Simulation summary

Q: What does PBEsol give for Hf<sub>3</sub>Si<sub>3</sub>N<sub>8</sub> (space group R-3m)?
A: The elastic Debye temperature θ<sub>D</sub> is 519.9 K.

Task: estimate the PBEsol result for TaNb<sub>2</sub>Au<sub>6</sub>Pb<sub>3</sub> (space group Cmmm).
Answer: elastic Debye temperature θ<sub>D</sub> 164.1 K

Q: What does SevenNet-l3i5 (machine-learned potential) give for Al<sub>7</sub>P<sub>4</sub>As<sub>3</sub> (space group R3)?
A: The elastic Debye temperature θ<sub>D</sub> is 423.2 K.

Task: estimate the PBEsol result for SrN<sub>2</sub> (space group I4/mmm).
Answer: elastic Debye temperature θ<sub>D</sub> 400.7 K

Task: estimate the PBEsol result for RhPtAl<sub>2</sub> (space group I4/mmm).
Answer: elastic Debye temperature θ<sub>D</sub> 399.0 K

Q: What does SevenNet-l3i5 (machine-learned potential) give for In<sub>3</sub>BiSb<sub>4</sub>O<sub>12</sub> (space group P1)?
A: The elastic Debye temperature θ<sub>D</sub> is 210.4 K.

Q: What does PBEsol give for K2PbSnAs2 (space group P3m1)?
A: The elastic Debye temperature θ<sub>D</sub> is 185.3 K.

Q: What does PBEsol give for GaAlP2 (space group P3m1)?
A: The elastic Debye temperature θ<sub>D</sub> is 465.6 K.

Task: estimate the r2SCAN result for rock-salt YSb (space group Fm-3m) (remark: doubtful).
Answer: elastic Debye temperature θ<sub>D</sub> 279.1 K

Task: estimate the PET-OMAD-S (machine-learned potential) result for La<sub>3</sub>InCu<sub>4</sub>O<sub>8</sub> (space group R-3m).
Answer: elastic Debye temperature θ<sub>D</sub> 288.5 K

Task: estimate the PET-MAD-S 1.6 (machine-learned potential) result for Rb<sub>2</sub>Ra<sub>2</sub>S<sub>3</sub> (space group C2/m).
Answer: elastic Debye temperature θ<sub>D</sub> 156.0 K

Q: What does HSE06 give for ScVO<sub>4</sub> (space group Cmcm)?
A: The elastic Debye temperature θ<sub>D</sub> is 549.7 K.

Q: What does PBEsol give for MnNbAl (space group P6<sub>3</sub>/mmc)?
A: The elastic Debye temperature θ<sub>D</sub> is 420.6 K.

Task: estimate the PBEsol result for AcScTeO6 (space group P312).
Answer: elastic Debye temperature θ<sub>D</sub> 390.4 K

Task: estimate the PBEsol result for BaPd<sub>2</sub> (space group P6/mmm).
Answer: elastic Debye temperature θ<sub>D</sub> 195.7 K

Task: estimate the PBEsol result for CaPdAlGe (space group R3m).
Answer: elastic Debye temperature θ<sub>D</sub> 321.1 K

Task: estimate the PBEsol result for Ba<sub>3</sub>Lu<sub>4</sub>O<sub>9</sub> (space group R32).
Answer: elastic Debye temperature θ<sub>D</sub> 345.4 K

Q: What does HSE06 give for CsNaZnS<sub>2</sub> (space group I-4m2)?
A: The elastic Debye temperature θ<sub>D</sub> is 216.3 K.

Q: What does SevenNet-l3i5+D3(BJ) (machine-learned potential) give for GaTaO4 (space group C2/m)?
A: The elastic Debye temperature θ<sub>D</sub> is 423.9 K.

Q: What does PBEsol give for BeZnGe2N4 (space group I-4)?
A: The elastic Debye temperature θ<sub>D</sub> is 697.2 K.

Q: What does PBEsol give for Al<sub>5</sub>P<sub>4</sub>Sb (space group R3m)?
A: The elastic Debye temperature θ<sub>D</sub> is 428.7 K.

Task: estimate the LDA result for Al<sub>2</sub>SiTe (space group I-42d).
Answer: elastic Debye temperature θ<sub>D</sub> 335.9 K

Q: What does HSE06 give for Mg<sub>2</sub>LaHgP<sub>3</sub> (space group P6<sub>3</sub>/mmc)?
A: The elastic Debye temperature θ<sub>D</sub> is 312.7 K.

Task: estimate the GFN1-xTB (tight binding) result for PbGe<sub>5</sub>Si<sub>2</sub> (space group Pmm2).
Answer: elastic Debye temperature θ<sub>D</sub> 254.2 K